DFT results

We ran HSE06 hybrid DFT on Ca2Mn2C2N (C2/m) and found that its computed electronic band gap is 0.00 eV. When monoclinic Ni8As2P (C2/m) is calculated with r2SCAN meta-GGA, the enthalpy of formation is -0.26 eV per atom. We ran r2SCAN meta-GGA on orthorhombic YHf4N6 (Cmcm) and found that its volume is 12.4 Å^3/atom. When tetragonal Ba4Fe3O10 (I4/mmm) is calculated with r2SCAN+U, the mean Bader effective charge QB of Ba is 1.57 e, the mean Bader effective charge QB of Fe is 1.93 e and the mean Bader effective charge QB of O is -1.20 e. We ran HSE06 hybrid DFT on RbNpSbO6 (Imma) and found that its computed electronic band gap is 2.96 eV. When Y3Fe2Ni4 (C2/m) is calculated with r2SCAN meta-GGA, the DOS at EF is 0.66 per eV per atom. When monoclinic C4H5N3S (P21/c) is calculated with r2SCAN+rVV10, the enthalpy of formation is 0.10 eV per atom. We ran r2SCAN meta-GGA on monoclinic Li2RuO3 (C2/c) and found that its volume is 8.7 Å^3/atom. When tetragonal RbAs4F13 (I-4) is calculated with r2SCAN meta-GGA, the principal EFG component Vzz at the Rb site is -4.28 ×10²¹ V/m², the Rb quadrupolar asymmetry parameter ηQ is 0.00, the magnitude of CQ(Rb) is 13.8 MHz, the highest-frequency Rb NQR line is 6.91 MHz, the principal EFG component Vzz at the As site is -26.9 ×10²¹ V/m² and the As quadrupolar asymmetry parameter ηQ is 0.11. We ran r2SCAN meta-GGA on Ti12Al3Sb (Pmmm) and found that its mean Bader basin volume V_Bader of Ti is 14.9 Å3, its mean Bader basin volume V_Bader of Al is 23.4 Å3 and its mean Bader basin volume V_Bader of Sb is 29.0 Å3. We ran r2SCAN meta-GGA on triclinic Ir4PdB4 (P-1) and found that its modulus of elasticity in shear is 64.6 GPa, its elastic modulus is 177 GPa, its Poisson's ratio (μ) is 0.37, its ρ is 13.3 g/cm³, its bulk modulus is 215 GPa and its universal anisotropy factor AU is 1.9. When tetragonal ordered TiIn0.2Al0.8 (P4/mmm) is calculated with r2SCAN meta-GGA, the real part of the dielectric function at 633 nm is 1.8 and the imaginary part of the dielectric constant at a wavelength of 633 nm is 18. When melilite-type Y2Be2SiO7 is calculated with r2SCAN meta-GGA, the pressure coefficient of the band gap dE_g/dP is 25.0 meV/GPa, the computed volumetric deformation potential of the energy gap is -4.30 eV, the computed slope of the minimum direct gap vs. ln(V/V0) is -3.99 eV and the bulk modulus is 172 GPa. When cubic Rb4NaMn3Br12 (Im-3m) is calculated with r2SCAN+U+rVV10, the Mn 3d PDOS at EF (states/eV/Mn atom) is 0.40 and the Br 4p PDOS at EF (states/eV/Br atom) is 0.30. We ran r2SCAN meta-GGA on monoclinic Sr2AmRuO6 (P21/c) and found that its net magnetization is 0.30 μB per atom. We ran r2SCAN meta-GGA on monoclinic AcTiTaO6 (C2) and found that its electron density-of-states effective mass is 6.7 m_e, its electron effective density of states (Nc) at room temperature is 4.3e+20 cm⁻³, its energy separation between the two lowest conduction bands is 0.00 eV, its hole mass is 3.5 m_e, its hole density-of-states effective mass is 6.0 m_e and its effective density of states in the valence band at room temperature is 3.7e+20 cm⁻³.